Calculated properties

NbO$_{8}$TiV$_{2}$ [No. 35], under uniaxial strain of -1% in the [001] direction
functional: DFT-PBEsol
electronic DOS in a window of about ±0.4 eV centered on the Fermi energy: 0.390 states/eV per atom
DOS spin polarization near E$_{F}$: 80.18 %
highest spin magnetic moment among all atomic sites: 1.042 μB
strain energy per atom: 0.990 meV atom⁻¹
applied uniaxial stress (σ > 0 for tension): -2.997 GPa

K$_{5}$LiSe$_{3}$ [No. 189]
functional: r2SCANh
computed energy gap: 2.33 eV

TaV$_{2}$W$_{3}$ [No. 65], under uniaxial strain of -0.75% in the [100] direction
functional: DFT (LDA)
electronic DOS in a window of about ±0.2 eV centered on the Fermi energy: 0.763 states/eV per atom
strain energy per atom: 0.665 meV atom⁻¹
applied uniaxial stress (σ > 0 for tension): -2.045 GPa

F$_{4}$FeSn [No. 65]
functional: DFT-PBEsol
net magnetic moment μ: 0.67 Bohr magnetons per atom

ordered Cd$_{0.625}$Zn$_{0.375}$Te [No. 8]
functional: DFT-PBE
V/N: 33.6 Å³/atom

Co$_{4}$F$_{3}$Li$_{3}$O$_{4}$ [No. 139], (001) biaxial strain, ε = +1%
functional: PET-OMat-S (machine-learned potential)
V/N: 9.5 Å³/atom

ordered Al$_{1.5}$Ga$_{0.5}$O$_{3}$ [No. 8], (010) biaxial strain, ε = +4.5%
functional: DFT (r2SCAN)
remark: without LO-TO splitting
top zone-centre optical mode: 759 1/cm

wurtzite Si$_{0.5}$Ge$_{0.5}$
functional: DFT (r2SCAN)
θ$_{D}$ from elastic constants: 478.2 K